crystal & space group & case & method & remark & result \\
\hline
ZrSi5N8 & R-3m & - & DFT-PBEsol & - & K$_0$ 260 GPa \\
NiAu & P4/nmm & - & r2SCAN+rVV10 & - & total magnetic moment per atom 0.34 Bohr magnetons per atom \\
Cd$_3$STe$_2$ & Imm2 & -3% equibiaxial strain in (001) & Stillinger-Weber (force field) & - & total energy per atom referenced to zero strain 12.34 meV atom⁻¹; mean biaxial stress (tension positive) -2.179 GPa \\
MgY$_2$Rh & P4/mmm & - & DFT-PBEsol & - & K$_0$ 57 GPa \\
Ca$_3$La$_3$As$_2$PS$_3$ & Cm & - & PET-MAD-S 1.6 (machine-learned potential) & - & G$_{VRH}$ 37.16 GPa; Young's modulus E in the Hill approximation 91.01 GPa; maximum zone-centre vibrational frequency of the computational cell 244.7 cm-1; alloy formation enthalpy from the R3m parent compounds CaLaAsS and CaLaPS -0.429 meV atom⁻¹; Poisson's ratio (Hill) 0.225; longitudinal acoustic velocity (polycrystalline average) 4.964 km/s \\
Nb2VMn3 & P4/mmm & +3% biaxial strain in the (110) plane & MACE-MPA-0 (machine-learned potential) & without LO-TO splitting & top zone-centre optical mode 259 cm-1 \\
NaPrSe$_2$ & R$\bar{3}$m & - & DFT-r2SCAN & - & total magnetic moment per atom 0.50 Bohr magnetons per atom \\
RuIr$_2$Si$_2$ & P$\bar{3}$m1 & - & PET-MAD-S 1.6 (machine-learned potential) & - & K$_0$ 212 GPa \\